First-principles data

triclinic C6H8Cl2CuN4 (P-1) / r²SCAN+rVV10 / bulk modulus K 18 GPa
tetragonal Ga6PtY (P4/mmm) / r²SCAN / bulk modulus K 95 GPa
tetragonal Au8Pt (I4/mmm) / r²SCAN / bulk modulus K 166 GPa
hexagonal AuCa3Ge2In3 (P-62m) / r²SCAN / bulk modulus K 59 GPa
Ga2V3O8 (C2/c) / r²SCAN+U / bulk modulus K 169 GPa
hexagonal K6MgO4 (P6_3mc) / r²SCAN / bulk modulus K 39 GPa
cubic Fe4P12Zr (Im-3) / r²SCAN / bulk modulus K 171 GPa
monoclinic Al5Ti6V (P2/m) / r²SCAN / bulk modulus K 114 GPa
tetragonal Au4LaZn2 (I4/mmm) / r²SCAN / bulk modulus K 112 GPa
hexagonal BFO3Pb2 (P6_3/m) / r²SCAN / bulk modulus K 33 GPa
orthorhombic CW2 (Pnnm) / r²SCAN / bulk modulus K 352 GPa
ErAl3 (Pm-3m) / r²SCAN / bulk modulus K 86 GPa
orthorhombic P7Th (P2_12_12_1) / r²SCAN / bulk modulus K 86 GPa
orthorhombic La2MnN3 (Immm) / r²SCAN / bulk modulus K 148 GPa
trigonal Ga3Mo2Zn9 (P-3m1) / r²SCAN / bulk modulus K 114 GPa
L21 AlCo2Zr / r²SCAN / bulk modulus K 150 GPa